compound	symmetry	case	theory	remark	result
L12 NbRh3	-	at 7.5 GPa	RPBE	-	DOS within ~0.2 eV of EF 0.592 states/eV per atom; mean Fermi velocity ⟨vF⟩ 5.101 10⁵ m/s
ordered ZnS0.5Se0.5	R-3m, rhombohedral	-	DFT-r2SCAN	-	DOS within ~0.2 eV of EF 0.127 states/eV per atom
GaAlNP	Pmm2, orthorhombic	+1% biaxial strain in the (010) plane	DFT-PBE	doubtful	DOS within ~0.2 eV of EF 0.035 states/eV per atom
Mo3Sb2	R-3m	at 3 GPa	revTPSS	-	DOS within ~0.2 eV of EF 0.755 states/eV per atom
Au2Bi2PNCl2	R3m, rhombohedral	at 4.5 GPa	DFT-r2SCAN	-	DOS within ~0.2 eV of EF 0.273 states/eV per atom
Ni2In-type Co2Ge	-	-	DFT-PBEsol	-	DOS within ~0.2 eV of EF 1.114 states/eV per atom
Hf3Ru2CoAs3	Amm2, orthorhombic	+1.5% biaxial strain in the (001) plane	DFT-PBEsol	-	DOS within ~0.2 eV of EF 0.465 states/eV per atom
Li3Ga	Fm-3m, cubic	-	PBE+SOC	-	DOS within ~0.2 eV of EF 0.370 states/eV per atom; mean Fermi velocity ⟨vF⟩ 8.435 10⁵ m/s